Calculated properties

C<sub>6</sub>H<sub>14</sub>Se<sub>5</sub> [#5], at 3 gigapascals | HSE06+D3 | volume: 10.8 Å³/atom